- trigonal Al1 Cu2 In1 O4 (space group P-3m1), neutral point defect V_O (next to 3 Al and 1 Cu), 32-atom cell, from the pure elements: r2SCAN (remark: doubtful: it includes the strain energy of another functional's geometry) E_form 5.8 eV
- monoclinic S4 Sn1 Zr1 (space group P2/m), free-standing 2D crystal, 2 layers: PBE+D3(BJ) E_vac − E_VBM 6.6 eV
- cubic H1 Ni1 (space group Fm-3m): revPBE volume 7 Å³ per atom
- orthorhombic Hf3 N4 Zr1 (space group Cmmm), neutral point defect V_Zr, 32-atom cell, from the pure elements: MACE-MPA-0 (machine-learned potential) E_form 2.1 eV
- NbS (space group P-6m2), (11-20) surface, 9.8 Å film: PBEsol density of electronic states g(E) within roughly 0.2 eV on either side of the Fermi level 0.778 states/eV per atom
- tetragonal Co2 Ni1 S4 (space group I4_1/amd), point defect Au_Ni, 1 in 4: PBEsol density of electronic states g(E) within roughly 0.4 eV on either side of the Fermi level 0.513 states/eV per atom
- orthorhombic Si2 Sn1 (space group Imma), (110) facet, 3.9 Å film, hydrogen-capped: rev-vdW-DF2 conduction band minimum below the vacuum level 2.7 eV
- trigonal Bi2 Br9 Cs3 (space group P-3m1): PBEsol formation energy per atom -1.4 eV/atom
- monoclinic As1 Ga2 P1 (space group Cm), (010) facet, 11.7 Å film: rSCAN E_vac − E_VBM 5.5 eV
- hexagonal Ge1 Mn1 Pd1 (space group P-62m): PBE density of electronic states g(E) within roughly 0.4 eV on either side of the Fermi level 0.410 states/eV per atom, spin polarization near the Fermi level -40.47 %, largest atomic spin magnetic moment 3.203 μB
- MnCo2ZnF8 (space group Pm): LDA+U (remark: doubtful: the cell isn't fully relaxed) largest atomic spin magnetic moment 4.644 μB, formation energy referenced to the P2/m phases of Co3ZnF8 and Mn3ZnF8 78.59 meV per atom
- gray selenium (Se), neutral point defect Cu_i, 27-atom cell, from the pure elements: PBEsol+D3 (remark: doubtful: it includes the strain energy of another functional's geometry) E_form 1.2 eV